Computed values

According to r2SCAN+rVV10, KRhGa2 (space group P4/nmm) has a volume of 26.7 Å³/atom. At the r2SCAN+rVV10 level, monoclinic (COS)$_{2}$(CO$_{2}$)$_{9}$ (space group Pc, #7) shows a net moment of 0.00 μB/atom. At the r2SCAN meta-GGA level, tetragonal La$_{7}$In$_{3}$O$_{2}$(001) (space group I4/mmm, #139) (remark: on (001), next to In and La) shows a barrier to splitting adsorbed N2 in r2SCAN of 0.49 eV and an energy of N2's fragments side by side in r2SCAN of -1.68 eV. At the r2SCAN meta-GGA level, tetragonal CsRuIrAs$_{2}$(001) (space group I$\bar{4}$m2, #119) shows a surface energy of 0.32 J/m2. At the RPBE level, tetragonal YCo$_{2}$B$_{2}$(001) (space group I4/mmm, #139) shows an adsorption energy of C by RPBE of 2.06 eV, an adsorption energy of CH3 by RPBE of 0.07 eV and an adsorption energy of C less that of CH3 by RPBE of 1.99 eV. According to HSE06 with spin-orbit coupling where it matters, at 300 K, monoclinic mercury(II) molybdate (space group C2/c, #15) (carriers: holes) has a density-of-states mass of the holes in HSE06 of 2.61 mₑ. According to r2SCAN meta-GGA, Hf4Ta2Sn3C4 (space group P63/mmc) has a volume of 15.8 Å³/atom. According to r2SCAN meta-GGA, rhombohedral MgTiN$_{2}$ (space group R$\bar{3}$m, #166) has an electronic permittivity by r2SCAN of 9.98. At the HSE06 hybrid DFT level, rhombohedral Sr$_{5}$Bi$_{2}$Te$_{2}$ (space group R3, #146) shows a theoretical band gap of 1.81 eV. According to optB88-vdW, monoclinic Ag$_{2}$VO$_{3}$(OH) (space group P2$_{1}$, #4) has a density of 5.04 g/cm³ and an energy above competing phases of 47 meV/atom. At the r2SCANh level, triclinic Ti$_{15}$Sn$_{4}$WO$_{40}$ (space group P1, #1) shows a theoretical band gap of 1.09 eV. According to r2SCAN+rVV10, CsNbSe2 (space group P63/mmc) (elements: metals) has an energy of the cheapest swap of two unlike atoms of 4.74 eV. According to r2SCAN meta-GGA, trigonal Bi$_{6}$Sc$_{5}$IrTe$_{6}$O$_{36}$(01$\bar{1}$2) (space group P321, #150) has a work function of 5.62 eV. At the the study of doping limits (r2SCAN+rVV10, against HSE06's band edges) level, tetragonal BeGeSb$_{2}$ (space group I$\bar{4}$2d, #122) shows a n-type doping limit below the conduction-band bottom of 0.01 eV, a p-type doping limit above the valence-band top of -0.41 eV and a lower doping limit of -0.41 eV. At the r2SCAN meta-GGA level, rhombohedral Sc$_{2}$MgMn$_{2}$Ni$_{2}$Cu$_{2}$Sb$_{5}$(0001) (space group R3m, #160) (remark: on the Mg side of (0001), N next to Cu and Mg, H to Cu) shows an energy of NH3's fragments side by side in r2SCAN of -1.33 eV. According to r2SCAN meta-GGA, monoclinic Ca$_{3}$Y$_{2}$SiS$_{4}$ (space group C2/m, #12) has an energy of formation of -2.01 eV/atom.